hybrid DFT (HSE06) gives a neutral N vacancy (next to 1 Ta and 5 Zr) in Zr3TaN2 [Cmcm] (24-atom cell) a density of states within about 0.4 eV of the Fermi energy of 0.387 states/eV per atom. DFT (r2SCAN) gives V$_{4}$Al$_{5}$ [I4/mmm] a density of states within about 0.2 eV of the Fermi energy of 0.580 states/eV per atom. DFT (PBEsol) predicts that a (100)-oriented MoRu$_{2}$Ni surface [Imm2] (4.1 Å thick) (remark: doubtful) has a density of states within about 0.2 eV of the Fermi energy of 1.330 states/eV per atom. PET-OMAD-S+D3(BJ) (machine-learned potential) predicts that Sb$_{4}$Sc$_{3}$BiSe$_{6}$Te$_{6}$ [Pm] has a ΔE$_{f}$ of -0.67 eV per atom. r2SCAN+D3(BJ)-ATM gives the neutral N vacancy in Zr$_{5}$N$_{2}$ [P$\bar{1}$] (supercell of 28 atoms, under nitrogen-rich conditions) a defect formation energy of 4.32 eV. HSE12 predicts that a sheet of PdGeS3 [Cmc21] (2 layers) has a calculated minimum vertical band gap of 2.613 eV. DFT (PBEsol) gives a (010)-oriented orthorhombic perovskite bismuth indate surface [Pna2$_{1}$] (11.3 Å thick) a surface energy σ of 0.90 J m-2. OFR2 predicts that MgSc$_{3}$O [Pm$\bar{3}$m] has a density of states within about 0.4 eV of the Fermi energy of 0.667 states/eV per atom. hybrid DFT (HSE06) predicts that the (10-10) surface of CoNiAs [P-62m] (15.6 Å film) has a density of states within about 0.2 eV of the Fermi energy of 0.358 states/eV per atom. DFT (PBEsol) gives substitutional Zr on the Y site in YAuSi [P6$_{3}$mc] (substituted fraction x = 1/8) a density of states within about 0.4 eV of the Fermi energy of 0.467 states/eV per atom. r2SCAN+D3(BJ) gives a neutral Ga-on-Zn antisite (site 3 of 3) in Sr2Zn4Ga3Ge [C222] (30-atom cell) a density of states within about 0.4 eV of the Fermi energy of 0.314 states/eV per atom. PBEsol+SOC gives the (110) surface of Cs2CrF6 [Fm-3m] (6.3 Å film) a maximum local spin moment of 1.875 μB and a maximum absolute site-resolved orbital moment m$_{orb}$ of 0.353 μB. hybrid DFT (HSE06) gives Au substituting for Rh (14-fold site) in Sc3RhPt3 [R-3] (1 in 4) a density of states within about 0.4 eV of the Fermi energy of 0.391 states/eV per atom. DFT (PBEsol) gives Ca$_{2}$Ni$_{4}$Al$_{3}$Ga [C222] an average distance from Al to its 4 nearest neighbors of 2.424 Å. DFT (PBEsol) gives Nb$_{3}$MoRu$_{2}$ [P4/mmm] a second-order elastic constant C$_{44}$ of 78.97 GPa, a polycrystalline Poisson's ratio ν (Hill average) of 0.357, a polycrystalline longitudinal sound velocity of 5.867 km/s, a transverse sound velocity v$_{t}$ of the polycrystalline aggregate of 2.766 km/s and a Debye temperature Θ$_{D}$ from the average sound velocity of 369.9 K. DFT (r2SCAN) gives LaAgS$_{2}$O$_{8}$ [P$\bar{3}$m1] a ΔE$_{f}$ of -1.96 eV per atom. vdW-DF2 gives the (010) surface of La3Ni4Ga2 [C2/m] (6.3 Å film) a workfunction of 3.28 eV. BEEF-vdW gives ScHOSe [P2$_{1}$/m] a hole effective mass m$_{h}$* harmonically averaged over directions of 0.669 m_e. LAK gives a (100)-oriented MgTl$_{2}$SiSe$_{4}$ surface [I$\bar{4}$2m] (7.9 Å thick) a valence band maximum below the vacuum level of 6.11 eV. optPBE-vdW predicts that substitutional Hf on the Ta site in TaIrSi [Pnma] (substituted fraction x = 1/8) has a density of states within about 0.4 eV of the Fermi energy of 0.356 states/eV per atom. DFT (r2SCAN) predicts that substitutional Au on the vanadium site in VCo$_{3}$ [Pm$\bar{3}$m] (substituted fraction x = 1/8) has a lattice parameter a of 3.497 Å, an average distance from the dopant site to its 12 nearest neighbors of 2.534 Å and a lattice volume change on a per-atom basis of 1.800 %. DFT (PBEsol) gives substitutional Au on the Si site in epsilon-cobalt monosilicide (substituted fraction x = 1/16) (remark: doubtful) a substitution energy of 3.25 eV. DFT (LDA) gives the neutral In vacancy (site 2 of 2) in Ca$_{9}$In$_{3}$N$_{2}$ [P$\bar{3}$m1] (supercell size: 28 atoms) (remark: doubtful: the average over energy may be far from the value at the Fermi level itself, and can even change the other way) a density of states within about 0.4 eV of the Fermi energy of 0.690 states/eV per atom. hybrid DFT (HSE06) predicts that the (100) surface of YZn2Ga2 [I4/mmm] (8.1 Å film) has a density of states within about 0.2 eV of the Fermi energy of 0.309 states/eV per atom.